Simulation summary

In$_2$Ta$_4$MoSe$_{10}$ in P-3m1
functional: rev-vdW-DF2
net magnetic moment: 0.00 μB per atom

Ca$_2$Cu$_9$Au in Immm
functional: r2SCAN
volume: 15.3 Å³ per atom

tungsten diboride in R-3m
functional: r2SCAN
net magnetic moment: 0.00 μB per atom

Al2TeO6 in P-31m
functional: MPB, on r²SCAN with the gap of HSE06
shortest wavelength at which a waveguide's dispersion is anomalous: 605 nm